- CsEuS$_2$ [P6$_3$/mmc, No. 194]: r2SCAN+rVV10 unscreened Drude plasma frequency ħω_p 1.15 eV, unscreened plasma energy (minimum over polarisation directions) 0.37 eV, lowest plasmon frequency 9.03 eV, fraction of incident sunlight absorbed by an opaque specimen 84 %, VLT (10 nm film) 85 %, energy width ΔE of the hyperbolic window 0.13 eV
- BaFe$_2$CmO$_5$ [P4/mmm, No. 123]: r2SCAN+U number of 5p electrons per barium atom in filled states 5.9, normalized first moment of the occupied Ba 5p projected density of states about the VBM -12.81 eV, number of 3d electrons per iron atom in filled states 5.9, normalized first moment of the occupied Fe 3d projected density of states about the VBM -6.16 eV, Cm 6d orbital occupancy per atom 1.3, mean energy of filled Cm 6d states referenced to the top of the valence band -4.71 eV